PbSiGe₂ (#156), on the lattice of SnSiGe2 | GGA-PBE | nearest-neighbor distance averaged over all atoms 2.508 angstrom | ⟨d⟩ from the Pb site to its 4 NNs 2.653 angstrom
Al₄Cu₁₅ (#123), +4.5% biaxial strain in the (001) plane, other dimensions held | DFT-LDA | calculated band-gap energy 0.00 eV